Calculated properties

tetrataenite (FeNi), (110) face, 8.7 Å film; WC; surface energy: 3.04 J/m2
cadmium metastannate(010) slab (space group P2<sub>1</sub>/m), 6.5 Å film; PBEsol; surface energy: 1.07 J/m2
CaPd<sub>4</sub>Ga<sub>2</sub>Al(10-10) slab (space group R-3m), 3.7 Å film; HSEsol (remark: doubtful: it includes the strain energy of another functional's geometry); surface energy: 1.35 J/m2
CaMnF<sub>6</sub>(100) slab (space group C2/m), 7.8 Å film; optPBE-vdW (remark: doubtful: it includes the strain energy of another functional's geometry); surface energy: 0.38 J/m2
Ir<sub>6</sub>Al<sub>2</sub>B(111) slab (space group Fm-3m), 18.1 Å film; r2SCAN; surface energy: 2.38 J/m2
Cd<sub>2</sub>HgS<sub>3</sub>(010) slab (space group Cmc2<sub>1</sub>), 7.2 Å film; TM (remark: doubtful: it includes the strain energy of another functional's geometry); surface energy: 0.33 J/m2
PaCl4 (space group I41/amd), (001) surface, 5.6 Å film; PBEsol; surface energy: 0.12 J/m2
K<sub>3</sub>OBr(100) slab (space group P4/mbm), 10.9 Å film; LDA (remark: doubtful: it includes the strain energy of another functional's geometry); surface energy: 0.32 J/m2
Au2GeSb (space group R-3m), (11-20) surface, 5.9 Å film; LDA (remark: doubtful: it includes the strain energy of another functional's geometry); surface energy: 0.84 J/m2
chalcopyrite lithium aluminum telluride(110) slab, 11.2 Å film; r2SCAN; surface energy: 0.39 J/m2
strontium zinc oxide(100) slab (space group Pnma), 8.7 Å film; HSE06 (remark: doubtful: the cells may differ in a second way, such as a distortion that only some of them made, so their differences needn't come from the stated change); surface energy: 1.03 J/m2
CuAl<sub>2</sub>AsSe<sub>2</sub>(100) slab (space group I-4m2), 9.9 Å film; PBEsol; surface energy: 0.62 J/m2
PuNiC<sub>2</sub>(010) slab (space group Amm2), 4.5 Å film; rVV10; surface energy: 2.00 J/m2
MgNi<sub>2</sub>Sb(110) slab (space group Fm-3m), 4.3 Å film; r²SCAN+rVV10; surface energy: 0.98 J/m2
ZnMoN<sub>2</sub>(11-20) slab (space group P6<sub>3</sub>/mmc), 7.2 Å film; PBEsol; surface energy: 2.73 J/m2
cubic V<sub>4</sub>GaS<sub>8</sub>(001) slab, 14.3 Å film; PET-OMat-S (machine-learned potential); surface energy: 0.28 J/m2
SrY<sub>4</sub>Rh<sub>5</sub>(110) slab (space group P4/mmm), 9.6 Å film; HSE06 (remark: doubtful: it includes the strain energy of another functional's geometry); surface energy: 1.22 J/m2
Zr8N3O2 (space group C2/m), (110) surface, 5.5 Å film; HISS (remark: doubtful: it includes the strain energy of another functional's geometry); surface energy: 1.94 J/m2
La<sub>3</sub>IrNi<sub>2</sub>Zn<sub>3</sub>(10-10) slab (space group P-62m), 18.5 Å film; vdW-DF3-opt2 (remark: doubtful: it includes the strain energy of another functional's geometry); surface energy: 1.27 J/m2
Ti<sub>2</sub>InS(11-20) slab (space group R3m), 6.7 Å film; HSE06 (remark: doubtful: it includes the strain energy of another functional's geometry); surface energy: 1.20 J/m2
ordered In<sub>0.2</sub>Al<sub>0.8</sub>N(100) slab (space group I-4), 3.5 Å film; HSE06; surface energy: 3.38 J/m2
Zr<sub>2</sub>PtGe(010) slab (space group P2<sub>1</sub>/m), 5.9 Å film; HSE06 (remark: doubtful: it includes the strain energy of another functional's geometry); surface energy: 1.91 J/m2
ReAl<sub>12</sub>(001) slab (space group Im-3), 7.5 Å film; LDA (remark: doubtful: it includes the strain energy of another functional's geometry); surface energy: 1.43 J/m2
ordered ZnSe<sub>0.2</sub>Te<sub>0.8</sub>(010) slab (space group Cm), 4.2 Å film; PBEsol; surface energy: 0.29 J/m2